transition-state theory on optB88-vdW//r²SCAN+rVV10 gives SiH4 adsorbed on methylated a-SiO2 representing SiOCH, with surface densities of 2.8 nm⁻² for Si-CH3 and 1.4 nm⁻² for OH (surface cell area 1.45 nm², p = 10 Pa) (remark: not checked against measurements; one patch of a glass that a learned potential made; the slab may have a lower form) a log10 of the equilibrium fractional coverage by the intact molecule, ignoring reactions (250 °C) of -6.2.

transition-state theory on rev-vdW-DF2//r²SCAN+rVV10 predicts that Mo(CO)6 adsorbed on a full inhibitor layer of methanesulfonic acid (bound by MeSO3H → CH3SO3* + ½ H2; 6.1 per nm²), less one molecule per cell, on bare W(110) (1.48 nm² cell, gas at 10 Pa) (remark: not checked against measurements; the reference layer relaxed to a lower form; with estimated vibrations) has a log10 of the equilibrium fractional coverage by the intact molecule, ignoring reactions (250 °C) of -10.3.

transition-state theory on HSE06-D3(BJ)//r²SCAN+rVV10 predicts that tricarbonyl(2,3-dimethylbutadiene)ruthenium adsorbed on a full inhibitor layer of butanal (bound by butanal → C4H8O*; 0.9 per nm²) on amorphous Si3N4 with 4.3 NH2 and 4.3 NH per nm² (1.16 nm² cell, gas at 10 Pa) (remark: not checked against measurements; one patch of a glass that a learned potential made; the slab has a lower form; with estimated vibrations) has a log10 of the equilibrium fractional coverage by the intact molecule, ignoring reactions (250 °C) of -7.0.

transition-state theory on rev-vdW-DF2//r²SCAN+rVV10 predicts that tetrakis(ethylmethylamido)hafnium adsorbed on a full inhibitor layer of acetylacetone (enol) (bound by Hacac → C5H7O2* + ½ H2; 2.5 per nm²) on clean (0001) surface of ruthenium (surface cell area 1.57 nm², p = 10 Pa) (remark: not checked against measurements; with estimated vibrations) has a log10 of the equilibrium fractional coverage by the intact molecule, ignoring reactions (250 °C) of -7.9.